Ge3Si (space group P-4m2), under uniaxial strain of +4.5% in the [001] direction, other dimensions fixed by SevenNet-l3i5 (machine-learned potential) -> ΔE vs. the undeformed cell 14.78 meV/atom, uniaxial stress (+ tensile, − compressive) 4.485 GPa
RuSiO4 (space group I4_1md) by DFT (LDA) -> mean atomic volume 8.9 Å^3/atom